Computed values

PdPt4 (C2/m), at 4 GPa by LAK => calculated band gap 0.00 eV
monoclinic platinum tantalum chloride PtTaCl₆ (C2/m) by rev-vdW-DF2 => calculated band gap 0.00 eV
cubic Ta-Pt compound TaPt₇ (Fm3̄m), fixed TaIr₇ cell by DFT-LDA => calculated band gap 0.00 eV
monoclinic C₁₀H₁₀O₂S₂ (C2/c), (010) biaxial strain, ε = +0.75% by DD-r2SCANH => calculated band gap 6.37 eV
Pb5Se2Te3 (Immm) by GGA-PBEsol => calculated band gap 0.37 eV
monoclinic CsKPH₅ (Cm) by DD-RSH-CAM => calculated band gap 4.52 eV
tetragonal Ru-Ti-Al compound RuTi₃Al₄ (P4/mmm), fixed RuCu₃Al₄ cell by HSE => calculated band gap 0.00 eV
monoclinic palladium nickel tin germanide Pd₂Ni₂SnGe (C2/m) by HSE => calculated band gap 0.00 eV
orthorhombic HfSn₂SiO₈ (Pmmm) by CAM-B3LYP => calculated band gap 6.98 eV
cubic carbon diselenide (Pa3̄) by HSEsol => calculated band gap 3.12 eV
orthorhombic BaLuCuS₂Se (Cmcm) by r²SCAN => calculated band gap 1.33 eV
orthorhombic Ti-Mg compound Ti₅Mg₃ (Cmmm) by HSE => calculated band gap 0.00 eV
La2Sn2O7 (Fd-3m), -3% uniaxial strain along [001], other dimensions held by PBE0 => calculated band gap 5.31 eV [measured: unstrained La2Sn2O7 (cubic, Fd-3m): optical gap = 3.93 eV (hydrothermal powder, 13 nm crystallites, from absorption edge, UV-vis diffuse reflectance)]
GdF3 (P63/m) by HSEsol => calculated band gap 9.97 eV [measured: GdF3 (Pnma): band gap = 11.0 eV (film)]
tetragonal Ti-Ta-Fe compound TiTa₄Fe₅ (P4/mmm), (001) biaxial strain, ε = -2.4% by PBEsol+SOC => calculated band gap 0.00 eV
trigonal HfZr₃S₄Se₄ (P3m1) by HSE06+D3(BJ) => calculated band gap 1.31 eV